Mg$_{6}$YAg$_{4}$ (space group P-6m2), Li replacing Mg (13-fold site), substituted fraction x = 1/18 by LDA -> density of states N(E) averaged over approximately E$_{F}$ ± 0.4 eV 0.431 states/eV per atom
Sr$_{3}$PdSn$_{3}$Bi$_{2}$ (space group P31m) by rSCAN -> density of states N(E) averaged over approximately E$_{F}$ ± 0.4 eV 0.453 states/eV per atom
Bi4Se4ICl3 (space group Pm) by r2SCAN (remark: doubtful: the cell and its end members may not have kept one structure) -> E$_{mix}$ (ref. BiSeI and BiSeCl, both Pnma) 9.745 meV/atom
Pt$_{4}$AgZn$_{5}$ (space group P4/mmm), neutral Zn monovacancy (site 2 of 3), 40-atom host supercell by r2SCAN -> average displacement of first-nearest-neighbor atoms away from the defect site -0.035 Å, max. displacement of host atoms 0.093 Å
VPdS2 (space group P-6m2), neutral S-on-Pd antisite, 36-atom cell by r2SCAN -> average displacement of first-nearest-neighbor atoms away from the defect site 0.059 Å, max. displacement of host atoms 0.266 Å
Sc6N5 (space group C2/m), (110) surface, 13.6 Å film by PBEsol -> density of states N(E) averaged over approximately E$_{F}$ ± 0.2 eV 0.441 states/eV per atom
TiTa$_{2}$W$_{8}$ (space group C2/m), (100)-oriented surface, 15.6 Å thick film by vdW-DF3-opt1 -> E$_{vac}$ − E$_{F}$ 4.24 eV
LaCu2SnSb, (110) film, about 9 Å thick ({100} on the underlying tetragonal axes), with Zn for the outermost Cu by BLYP -> density of states N(E) averaged over approximately E$_{F}$ ± 0.2 eV 0.257 states/eV per atom
Sc2InN (space group Cmcm), (001) surface, 11.2 Å film by AM05 (remark: doubtful: it includes the strain energy of another functional's geometry) -> surface energy γ 1.15 J m-2
cubic Pu$_{3}$Ga, (311)-oriented surface, 5.4 Å thick film by PBEsol+SOC (remark: not the ground state) -> E$_{vac}$ − E$_{F}$ 3.29 eV
Ag$_{2}$ZnSnS$_{2}$Te$_{2}$ (space group Fmm2) by WC -> theoretical energy separation between the highest filled and lowest empty states 0.000 eV
Y$_{2}$ScNiZn$_{2}$ (space group P2/m) by r2SCAN+rVV10 -> volume per atom 19.9 Å³/atom